| Formula | System | Method | Remark | Result |
|---|---|---|---|---|
| vacuum-separated HfO2 (011) slab containing 6 cation layers and constructed from the monoclinic structure (space group P21/c) | clean surface | one-shot HSE06 on r²SCAN+rVV10 orbitals and geometries | not checked against measurements | surface energy (mean of both faces) 1.61 J/m²; energy relative to the bulk monoclinic (P21/c) phase 623.9 meV per cation |
| vacuum-separated Hf0.5Zr0.5O2 (111) slab containing 5 cation layers and constructed from the monoclinic structure (space group P21/c) | layer-by-layer Hf/Zr alternation, 1 O per surface exchanged for Cl (2 Cl per O) in a 49 Å² cell | r²SCAN+rVV10 | not checked against measurements | surface energy (mean of both faces, relative to the crystal and free HCl and H2O at 0 K) 1.06 J/m²; energy relative to the bulk monoclinic (P21/c) phase and free HCl and H2O at 0 K 324.6 meV per cation; energy change from the bare film (per O replaced by 2 Cl, taking up HCl and giving off H2O, negative if favorable) -1.779 eV; magnitude of the difference between its faces' vacuum levels 0.01 eV; change in ionisation energy from the bare film (from the bulk band edge, mean of both faces) 1.04 eV |